In the lab, Zn2GeO4 (R-3) shows a band gap of 4.68 eV. Calculations on willemite-type Zn2GeO4 (on the r2SCAN structure) with HSE06 with spin-orbit coupling yield a calculated band gap of 4.07 eV.